First-principles data

| Compound | Symmetry | Theory | Absorption cross section per unit volume of a small sphere in water from 400 to 700 nm [μm²/μm³] | Absorption cross section per unit volume of a small sphere in water from 700 to 1350 nm [μm²/μm³] |
|---|---|---|---|---|
| Y3Ga2Si3 | Cmcm | r2SCAN | 15 | 5.4 |
| PdAuZn | I4mm | r2SCAN | 28 | 2.9 |
| Ag4ZnGa3 | Immm | r2SCAN | 8.5 | 2.1 |
| Sr2RhPt3Sn4 | P-4m2 | r2SCAN | 29 | 5.1 |
| Mg2ZrIn3 | Cmmm | r2SCAN | 9.9 | 3.4 |
| Nb2W3Mo | Imma | r2SCAN | 11 | 4.1 |
| Ta2NbMo2 | C2/m | r2SCAN | 11 | 4.0 |
| Ca4Pt2In5 | P2/m | r2SCAN | 26 | 5.2 |
| VCr3 | Immm | r2SCAN | 7.4 | 4.1 |
| Sc5Cu4Ag | P4/mmm | r2SCAN | 27 | 8.9 |
| MnFe2CuN | P4/mmm | r2SCAN | 15 | 6.3 |
| Nb3W2Mo | Imma | r2SCAN | 12 | 3.9 |